First-principles data

Compound & Case & Functional & Remark & Result \\
\hline
vacancy-compensated Ca-doped Hf$_{0.5}$Zr$_{0.5}$O$_2$ (monoclinic, P21/c) with 6.25% Ca on cation sites and 3.12% vacancies on O sites & epitaxial constraint: polar phase (111), biaxial strain 0%, orientation of lowest energy for this phase, 1 SQS, Hf$_{15}$Zr$_{15}$Ca$_2$O$_{62}$ & r²SCAN+rVV10 & the monoclinic phase is strongly distorted & mean Born dynamical charge of Ca 2.57 e; mean Born dynamical charge of Hf 5.17 e; mean Born dynamical charge of Zr 5.22 e; mean Born dynamical charge of O -2.60 e \\
polar orthorhombic (Pca21) ZrO$_2$ with Ca on 3.12% of the cation sites and compensating vacancies on 1.56% of the O sites & (001) layer biaxially strained by +2%, one Zr$_{31}$CaO$_{63}$ quasirandom cell, no configurational averaging & r²SCAN+rVV10 & - & mean Born dynamical charge of Ca 2.54 e; mean Born dynamical charge of Zr 5.34 e; mean Born dynamical charge of O -2.67 e \\
vacancy-compensated Ca-doped HfO$_2$ (monoclinic, P21/c) with 9.38% Ca on cation sites and 4.69% vacancies on O sites & 0 GPa, Hf$_{29}$Ca$_3$O$_{61}$ quasirandom supercell, single configuration & r²SCAN+rVV10 & - & mean Born dynamical charge of Ca 2.50 e; mean Born dynamical charge of Hf 5.03 e; mean Born dynamical charge of O -2.52 e \\
tetragonal (P42/nmc) phase of HfO$_2$ doped with Ca on 3.12% of cation sites, with 1.56% of the O sites vacant for charge compensation & epitaxial constraint: polar phase (111), biaxial strain 0%, orientation of lowest energy for this phase, 1 SQS, Hf$_{31}$CaO$_{63}$ & r²SCAN+rVV10 & the tetragonal cell is distorted, and is tetragonal only on average & mean Born dynamical charge of Ca 2.55 e; mean Born dynamical charge of Hf 5.21 e; mean Born dynamical charge of O -2.60 e \\
tetragonal (P42/nmc) phase of ZrO$_2$ doped with Ca on 3.12% of cation sites, with 1.56% of the O sites vacant for charge compensation & 0 GPa, Zr$_{31}$CaO$_{63}$ quasirandom supercell, single configuration & r²SCAN+rVV10 & - & mean Born dynamical charge of Ca 2.54 e; mean Born dynamical charge of Zr 5.42 e; mean Born dynamical charge of O -2.71 e \\
vacancy-compensated Ca-doped Hf$_{0.5}$Zr$_{0.5}$O$_2$ (monoclinic, P21/c) with 3.12% Ca on cation sites and 1.56% vacancies on O sites & epitaxial constraint: polar phase (111), biaxial strain +1%, orientation of lowest energy for this phase, 1 SQS, Zr$_{16}$Hf$_{15}$CaO$_{63}$ & r²SCAN+rVV10 & - & mean Born dynamical charge of Ca 2.59 e; mean Born dynamical charge of Hf 5.18 e; mean Born dynamical charge of Zr 5.25 e; mean Born dynamical charge of O -2.61 e \\
tetragonal P42/nmc ZrO$_2$ with Ca and W substituting 6.25% and 6.25% of the cations, respectively & 0 GPa, Zr$_{28}$Ca$_2$W$_2$O$_{64}$ quasirandom supercell, single configuration & r²SCAN+rVV10 & - & mean Born dynamical charge of Ca 2.54 e; mean Born dynamical charge of Zr 5.45 e; mean Born dynamical charge of W 6.65 e; mean Born dynamical charge of O -2.67 e \\
Ca and Hf co-doped wurtzite Al$_{0.67}$Sc$_{0.33}$N (8.33% and 8.33% of cation sites, respectively) & 0 GPa, Al$_{24}$Sc$_{16}$Hf$_4$Ca$_4$N$_{48}$ quasirandom supercell, single configuration & r²SCAN+rVV10 & - & mean Z*$_⊥$(Ca), perpendicular to c 2.15 e; Z*$_{33}$(Ca), mean, with axis 3 along c 2.22 e; mean Z*$_⊥$(N), perpendicular to c -2.83 e; Z*$_{33}$(N), mean, with axis 3 along c -3.03 e \\
vacancy-compensated Ca-doped ZrO$_2$ (monoclinic, P21/c) with 6.25% Ca on cation sites and 3.12% vacancies on O sites & epitaxial constraint: polar phase (111), biaxial strain +2%, orientation of lowest energy for this phase, 1 SQS, Zr$_{30}$Ca$_2$O$_{62}$ & r²SCAN+rVV10 & - & mean Born dynamical charge of Ca 2.51 e; mean Born dynamical charge of Zr 5.26 e; mean Born dynamical charge of O -2.63 e \\